compound & space group & system & functional & remark & result \\
\hline
Zr5N6 & C2/m, No. 12 & interstitial Ni & DFT-r2SCAN & - & volume that one added Ni atom takes up 1.2 Å³; change of the cell's net moment with one Ni atom added 1.09 μB \\
Zn2HgO3 & Fdd2, No. 43 & interstitial Ni & DFT-r2SCAN & - & volume that one added Ni atom takes up 14.6 Å³; change of the cell's net moment with one Ni atom added 1.74 μB \\
GdCa2O3 & P-3m1, No. 164 & interstitial Ni & DFT-r2SCAN & with one O atom pushed out of its site & volume that one added Ni atom takes up 32.8 Å³ \\
Fe5AlSi4 & P4/mmm & interstitial Ni & DFT-r2SCAN & - & volume that one added Ni atom takes up 26.2 Å³; change of the cell's net moment with one Ni atom added 4.84 μB \\
Sc8C4N & R-3m, No. 166 & interstitial Ni & DFT-r2SCAN & with one C atom pushed out of its site & volume that one added Ni atom takes up 13.3 Å³ \\
AlTi3C4 & Pm-3m, No. 221 & interstitial Ni & DFT-r2SCAN & - & volume that one added Ni atom takes up 15.4 Å³; change of the cell's net moment with one Ni atom added 0.00 μB \\
rutile tin dioxide & P42/mnm, No. 136 & interstitial Ni & DFT-r2SCAN & - & volume that one added Ni atom takes up 18.3 Å³; change of the cell's net moment with one Ni atom added 1.41 μB \\
BeZnGe2N4 & I-4, No. 82 & interstitial Ni & DFT-r2SCAN & - & volume that one added Ni atom takes up 16.4 Å³; change of the cell's net moment with one Ni atom added 0.00 μB \\
o-zirconium(IV) nitride & - & interstitial Ni & DFT-r2SCAN & - & volume that one added Ni atom takes up 6.5 Å³; change of the cell's net moment with one Ni atom added 1.03 μB \\
Sc4C3 & I-43d & interstitial Ni & DFT-r2SCAN & - & volume that one added Ni atom takes up 19.9 Å³; change of the cell's net moment with one Ni atom added 0.00 μB \\